Formula, Space group, Case, Theory, Remark, Result
CoNi2Pt2(11-20) surface, R3m, 9.2 Å thin film, MACE-MPA-0 (machine-learned potential), -, surface energy σ 2.14 J/m^2
Pd2Te3, C2/m, -, DFT (PBEsol), -, lattice constant a 6.977 Å; lattice parameter b 4.028 Å; c 16.55 Å; density ρ 8.585 g cm⁻³; mean nearest-neighbour (NN) spacing 2.657 Å; average distance from Pd to its 6 nearest neighbors 2.669 Å
NiRhTa3V3, R3, -, HSE12, -, calculated bandgap energy 0.00 eV
BaNiGa2, R-3m, "(11-20) surface, 10.4 Å film", DFT (r2SCAN), doubtful, electronic DOS in a window of about ±0.2 eV centered on the Fermi energy 0.848 states/eV per atom
ordered Si0.5Ge0.5, Pmmn, "Si_Ge⁰ defect, 32-atom cell, Ge-rich growth conditions", DFT (PBEsol), -, defect formation enthalpy ΔHf -0.06 eV
BaRuY3, -, "(001)-cut slab, approximately 13 Å thick, indexed in the ordered unit cell, with Ca on the outermost Ba sites", hybrid DFT (HSE06), -, electronic DOS in a window of about ±0.2 eV centered on the Fermi energy 0.565 states/eV per atom; spin polarization around the Fermi energy 7.67 %; largest atomic spin magnetic moment 0.145 μB
AuBaSbTe3(010) surface, P21/m, 11.1 Å thin film, DFT (PBEsol), -, IP 4.38 eV
ordered CsBr0.6I0.4, C2/m, "S_I defect, on 1 of 6 sublattice sites", hybrid DFT (HSE06), -, "lattice constant a 19.04 Å; lattice parameter b 5.141 Å; c 13.66 Å; ⟨dNN⟩ (dopant site, 7-fold coordination) 3.931 Å; relative change in volume per atom -1.476 %"
Co2MoRu7, Cm, "V_Co⁰ defect (site 1 of 2), 30-atom simulation cell, with respect to the elemental phases", r2SCAN+rVV10, -, defect formation enthalpy ΔHf 2.26 eV
Mg3Ga, -, "(111) film, about 12 Å thick, with Y for the outermost Ga", HISS, -, electronic DOS in a window of about ±0.2 eV centered on the Fermi energy 0.543 states/eV per atom
CuNb6Ni, I4/mmm, -, DFT (r2SCAN), -, atomic volume 16.3 Å³ per atom
FeInRh2(110) surface, Fm-3m, 8.7 Å thin film, vdW-DF-cx, doubtful: it includes the strain energy of another functional's geometry, surface energy σ 1.90 J/m^2
Fe5NiPdPt3, P4mm, -, DFT (r2SCAN), -, net spin moment 1.78 μB per atom
Cr2N5TiW2, P3m1, "B_N defect (site 1 of 5), on 1 of 20 sublattice sites", SevenNet-l3i5 (machine-learned potential), -, substitution energy 0.69 eV
Al3As2InSb2, R3m, "V_Sb⁰ defect (site 2 of 2), supercell of 32 atoms", hybrid DFT (HSE06), -, calculated largest gap near EF 0.423 eV
Al3CuY3, P-1, "Ge_Al defect (next to 2 Al), on 1 of 12 sublattice sites", r2SCAN+SOC, doubtful: it includes the strain energy of another functional's geometry, substitution energy -1.34 eV